Calculated properties

[PBEsol] rock-salt AgCl (Fm-3m), +1.5% biaxial strain in the (110) plane: static relative permittivity = 13; vs experiment: unstrained AgCl (rock salt (B1), Fm-3m): static permittivity = 12.3 (at 1 MHz)
[PBEsol] tetragonal AlGaN₂ (P4/mmm, #123), +1.6% biaxial strain in the (001) plane, other dimensions held: static relative permittivity = 39
[PBEsol] orthorhombic CdCa₃O₄ (Cmmm, #65), -1.5% uniaxial strain along [100], other dimensions held: static relative permittivity = 15
[PBEsol] orthorhombic InScYN₃ (Imm2, #44): static relative permittivity = 53
[PBE] tetragonal CdMgTe₂ (I4̄2d, #122): static relative permittivity = 10
[PBE] zinc-blende cadmium sulfide (remark: doubtful): static relative permittivity = 10; vs experiment: CdS (P63mc): static permittivity = 10
[PBE] β-silicon nitride (P6₃/m, #176), started as P63: static relative permittivity = 8; vs experiment: static permittivity = 7.9 (β, ceramic, 298 K)
[PBEsol] rhombohedral lithium hexafluoroarsenate (LiAsF₆) (R3̄, #148): static relative permittivity = 5
[PBEsol] tetragonal barium peroxide, +2% uniaxial strain along [100], other dimensions held: static relative permittivity = 18; vs experiment: unstrained BaO2 (C11, I4/mmm): static permittivity = 10.7 (at 2 MHz)
[LDA] rutile (titanium dioxide) (remark: doubtful): static relative permittivity = 179; vs experiment: static permittivity = 100 (rutile, static)
[PBE+D3(BJ)] hexagonal tin dioxide (SnO₂) (P6₃mc, #186): static relative permittivity = 9; vs experiment: SnO2 (cassiterite, P42/mnm): static permittivity = 14 (natural mineral grains)
[PBE] orthorhombic titanium orthosilicate (TiSiO₄) (Cmmm, #65), -1% biaxial strain in the (001) plane (remark: doubtful): static relative permittivity = 134; vs experiment: Ti0.5Si0.5O2 (alloy): static permittivity = 23 (sol-gel film calcined at 600 C, 0.5 kHz to 13 MHz, approximate)
[PBE] rhombohedral cesium hexafluorobismuthate (CsBiF₆) (R3̄, #148), -1% biaxial strain in the (0001) plane: static relative permittivity = 6
[PBE] trigonal ZnMgSe₂ (P3m1, #156): static relative permittivity = 9
[PBE] defect chalcopyrite Al₂CdTe₄: static relative permittivity = 11
[PBEsol] thortveitite-type indium disilicate, at 12 GPa: static relative permittivity = 11